Simulation summary

With rVV10, we obtain for a neutral Se-on-Mo antisite in W3MoSe4Te4 in P-6m2 (48-atom cell) a calculated gap between the highest occupied and lowest unoccupied levels of 0.000 eV.